Simulation summary

At the r²SCAN level, a dilute Co solute in η-Mn3N2 (I4/mmm, no. 139) (remark: it replaces Mn; with a chemical potential of -0.29 eV for the replaced atom) shows a heat of solution from its element of 0.55 eV. At the HSE level, interstitial H next to interstitial H in zinc-blende CdTe (F-43m) shows a binding energy (positive if they attract) (Fermi level at the valence band's top) of -0.02 eV, a binding energy (positive if they attract) (Fermi level at mid-gap) of 1.50 eV, a binding energy (positive if they attract) (Fermi level at the conduction band's bottom) of 2.32 eV and a binding energy (positive if they attract) (between neutral defects) of 3.01 eV.